{"formula": "Hf3MoC4", "sg": "P-1", "case": "nitrogen at the carbon position (next to 5 Hf and 1 Mo), 1-in-16 replacement", "xc": "DFT (PBEsol)", "energy of substitution [eV]": -1.9}
{"formula": "AgCuCdSiS4", "sg": "I-4", "xc": "DD-r2SCANH", "computed largest energy gap near the Fermi level [eV]": 2.369, "computed electronic gap between occupied and empty levels [eV]": 2.369}
{"formula": "TiAgZnIn", "sg": "P4mm", "xc": "PET-MAD-S 1.6 (machine-learned potential)", "isotropic shear modulus μ (Hill approximation) [GPa]": 35.01, "Hill Young's modulus E_H [GPa]": 92.86, "elastic stiffness coefficient c11 [GPa]": 128.7, "elastic stiffness coefficient c12 [GPa]": 58.60, "elastic stiffness coefficient c13 [GPa]": 78.95, "elastic stiffness coefficient c33 [GPa]": 110.3}
{"formula": "HfAgZn", "sg": "P-62m", "case": "neutral antisite silver on the hafnium sublattice, 27-atom supercell", "xc": "DFT (r2SCAN)", "average nearest-neighbor outward relaxation at the defect site [Å]": -0.009, "largest displacement of a host atom [Å]": 0.043}
{"formula": "CrPt7", "sg": "Fm-3m", "case": "iron at the platinum position (next to 12 Pt), 3.57% Fe substitution", "xc": "hybrid DFT (HSE06)", "density of states N(E) averaged over approximately E_F ± 0.4 eV [states/eV per atom]": 0.673, "maximum local spin moment [μB]": 3.927}
{"formula": "MgAlNO", "sg": "Pca21", "xc": "DFT (PBEsol)", "low-frequency dielectric constant": 8}
{"formula": "MgCd2SSe2", "sg": "Cmc2_1", "xc": "BEEF-vdW", "computed VBM–CBM gap [eV]": 1.5}
{"formula": "CdSeO4", "sg": "Pmn2_1", "case": "(100) surface, 13.1 Å thin film", "xc": "HSE06@PBE", "VBM depth below vacuum [eV]": 9.2}